First-principles data

r²SCAN predicts that rock-salt SnP [Fm-3m] has an electron-phonon coupling parameter of 0.558 and an electron mean free path (EMFP) at 300 K of 10.44 nm.

PET-OMAD-S (machine-learned potential) predicts that GaAlSb2 [P-4m2, tetragonal] has a C44 of 36.13 GPa, a Poisson's ratio (Voigt–Reuss–Hill average) of 0.258, a Vickers hardness (empirical model) of 4.161 GPa, a longitudinal sound speed in the polycrystalline material of 4.152 km/s, a transverse wave speed cT in a polycrystalline solid of 2.371 km/s and a θD from the mean sound velocity of 255.9 K. As measured, Al0.5Ga0.5Sb (alloy, F-43m) has a Knoop hardness of 335 kgf/mm² (polycrystal).